First-principles data

crystal, space group, system, method, remark, result
CuFeBi, No. 129, uniaxial strain ε = +0.8% along [001], PBEsol, doubtful, magnetocrystalline anisotropy (positive for an easy axis) -0.199 meV/atom; magnetocrystalline anisotropy per volume (positive for an easy axis) -1.892 MJ/m³
FeCo2Ga, No. 123, -, PBEsol, doubtful, magnetocrystalline anisotropy (positive for an easy axis) -0.058 meV/atom; magnetocrystalline anisotropy per volume (positive for an easy axis) -0.825 MJ/m³
HfZrIr2Co2In2, No. 115, (001) plane strained biaxially by -1.6%, LDA, doubtful, "magnetocrystalline anisotropy (positive for an easy axis) -0.028 meV/atom; magnetocrystalline anisotropy per volume (positive for an easy axis) -0.290 MJ/m³; orbital moment of the most magnetic element 0.014 μB; energy relative to the unstrained cell 1.232 meV/atom; mean in-plane stress, positive in tension -0.225 GPa"
GaFe, No. 221, -, PBEsol, -, magnetocrystalline anisotropy (positive for an easy axis) 0.000 meV/atom; magnetocrystalline anisotropy per volume (positive for an easy axis) 0.000 MJ/m³; orbital moment of the most magnetic element 0.036 μB; Poisson's ratio (Hill average) 0.303; longitudinal speed of sound in a polycrystal 5.993 km/s; transverse speed of sound in a polycrystal 3.185 km/s
MnPt3Ni4, No. 123, (001) plane strained biaxially by -0.5%, LDA, not the ground state; doubtful, "magnetocrystalline anisotropy (positive for an easy axis) 0.106 meV/atom; magnetocrystalline anisotropy per volume (positive for an easy axis) 1.420 MJ/m³; orbital moment of the most magnetic element 0.008 μB; energy relative to the unstrained cell -2.605 meV/atom; mean in-plane stress, positive in tension 2.740 GPa"
CaCoSb2, No. 129, -, LDA, "doubtful: the k-mesh, or the interpolation on it, may be too coarse", magnetocrystalline anisotropy (positive for an easy axis) 0.004 meV/atom; magnetocrystalline anisotropy per volume (positive for an easy axis) 0.033 MJ/m³
Ca2Co3Cd, No. 166, -, PBEsol, doubtful, magnetocrystalline anisotropy (positive for an easy axis) 0.052 meV/atom; magnetocrystalline anisotropy per volume (positive for an easy axis) 0.489 MJ/m³
FeTe5, Cmmm, -, PBEsol, doubtful, magnetocrystalline anisotropy (positive for an easy axis) 0.308 meV/atom; magnetocrystalline anisotropy per volume (positive for an easy axis) 1.796 MJ/m³
Co3Ni, P-6m2, at 8 GPa, WC, "doubtful: differences from other cells or methods may come from unequal k-meshes, smearings or other settings", magnetocrystalline anisotropy (positive for an easy axis) 0.009 meV/atom; magnetocrystalline anisotropy per volume (positive for an easy axis) 0.143 MJ/m³
Fe3Pt4In, Pmmm, -, LDA, doubtful, magnetocrystalline anisotropy (positive for an easy axis) -0.468 meV/atom
Mn2CoNi, No. 65, -, LDA, doubtful, magnetocrystalline anisotropy (positive for an easy axis) 0.021 meV/atom; magnetocrystalline anisotropy per volume (positive for an easy axis) 0.329 MJ/m³; orbital moment of the most magnetic element 0.006 μB
Fe4PtNi, No. 191, -, PBEsol, doubtful, magnetocrystalline anisotropy (positive for an easy axis) -0.418 meV/atom; magnetocrystalline anisotropy per volume (positive for an easy axis) -5.864 MJ/m³